Simulation summary

ZnY₂Sb₄ [P4̄m2] by HSE06 hybrid DFT -> density of states within about 0.4 eV of the Fermi level 0.240 states/eV per atom
LiLa2FeO6 [R-3] by r2SCAN+rVV10 (remark: not the ground state) -> calculated widest gap near the Fermi level 1.256 eV, calculated gap between filled and empty levels 1.256 eV
Ga₄Cr [R3̄m], point defect Co_Cr, 1 in 5 by DFT (PBEsol) -> substitution energy 0.04 eV
CuAu-type IrNb, point defect Y_Nb, 1 in 16 by DFT (PBEsol) -> density of states within about 0.4 eV of the Fermi level 0.825 states/eV per atom
Ba4Pd3Cu [Pmm2] by HSE12 -> density of states within about 0.4 eV of the Fermi level 0.387 states/eV per atom
Al₆Ni₃CoRu₂ [P4mm], neutral point defect V_Ni (next to 8 Al, 1 Co and 5 Ni), 48-atom cell, from the pure elements by r2SCAN+rVV10 -> formation energy 1.52 eV
CaLaPt2Ni6B2 [P6/mmm], neutral La-on-Pt antisite, 36-atom cell by BLYP -> density of states within about 0.4 eV of the Fermi level 0.403 states/eV per atom
In₈Au₇AgHf₈ [P4̄m2], far pair by DFT (PBEsol) -> calculated widest gap near the Fermi level 0.269 eV, calculated gap between filled and empty levels 0.269 eV
K₄Cu₂SbBi [Amm2], point defect Hg_Cu, 1 in 8 by r2SCAN meta-GGA -> calculated widest gap near the Fermi level 0.613 eV, calculated gap between filled and empty levels 0.000 eV
Na₂KP (010) surface [Pmmn], 12.8 Å film by r2SCAN+D3(BJ) -> ionization potential 2.65 eV
Al₂YLa [Fm3̄m], point defect Ni_Al, 1 in 16 by DFT (PBEsol) -> density of states within about 0.4 eV of the Fermi level 0.574 states/eV per atom
TiNi2Ga [P4/mmm], (110) surface, 8.5 Å film by DFT-LDA (remark: doubtful: it includes the strain energy of another functional's geometry) -> surface energy 1.75 J/m2
CoRh₃Ti₄ [P4/mmm], point defect Hf_Ti (13-fold site), 1 in 16 by r2SCAN+rVV10 (remark: doubtful: it includes the strain energy of another functional's geometry) -> substitution energy 0.21 eV
Cu₂ScO₄ [C2/c], point defect Y_Sc, 1 in 4 by r2SCAN+D3(BJ)-ATM -> spin polarisation near the Fermi level 48.49 %, net spin moment of the cell 3.999 μB, largest spin moment on one atom 0.573 μB
KLiBr2 [Cmcm] by mBEEF (remark: doubtful: it includes the strain energy of another functional's geometry) -> formation energy -1.94 eV/atom
Hf6C [P-31m], Ge substituting for C, 1 in 4 by r2SCAN+SOC (remark: doubtful: it includes the strain energy of another functional's geometry) -> substitution energy 3.10 eV
Al₄Ga₃P₆Sb [R3m], neutral point defect V_P (site 2 of 6), 42-atom cell, from the pure elements by r2SCAN+SOC (remark: doubtful: it includes the strain energy of another functional's geometry) -> formation energy 4.44 eV
NbTaAsP [Cc], point defect Si_As (site 1 of 2), 1 in 8 by DFT-LDA -> calculated gap between filled and empty levels 0.000 eV
AlNi₇ [I4/mmm] by DFT (PBEsol) -> magnetic moment 0.33 μB/atom
monoclinic TaInO₄ by optB88-vdW -> calculated widest gap near the Fermi level 3.561 eV, calculated gap between filled and empty levels 3.561 eV
InRh₂Ba (112̄0) surface [R3̄m], 11.5 Å film by HSE06 hybrid DFT (remark: doubtful: it includes the strain energy of another functional's geometry) -> surface energy 0.91 J/m2
Rh₄Mg₈Ca [I4/mmm], point defect Pd_Rh, 6.25% Pd by DFT (PBEsol) (remark: doubtful: the average over energy may be far from the value at the Fermi level itself, and can even change the other way) -> density of states within about 0.4 eV of the Fermi level 0.511 states/eV per atom
MoMnAs [F-43m] by r2SCAN+rVV10 (remark: doubtful: it includes the strain energy of another functional's geometry) -> formation energy -0.14 eV/atom
K2SBr5Cl [I4mm] by MS0 -> formation energy -0.90 eV/atom